Simulation summary

| Compound | Space group | Case | Functional | Result |
|---|---|---|---|---|
| intermetallic Ag₂CuAl₂(010) slab | Immm, No. 71 | 5.9 Å slab | DFT-LDA | density of states N(E) averaged over approximately EF ± 0.2 eV 0.455 states/eV per atom |
| Mn2SbPSe6 | R3 | sheet, 2 layers | r²SCAN | density of states N(E) averaged over approximately EF ± 0.2 eV 0.295 states/eV per atom; spin polarization ratio near the Fermi energy 98.78 %; highest spin magnetic moment among all atomic sites 4.048 Bohr magnetons |
| Si3C | Pmn21 | (100) surface, 8.4 Å film | GGA-PBEsol | density of states N(E) averaged over approximately EF ± 0.2 eV 0.174 states/eV per atom |
| RuIr | R-3m | (11-20) surface, 5.4 Å film | GGA-PBEsol | density of states N(E) averaged over approximately EF ± 0.2 eV 1.173 states/eV per atom |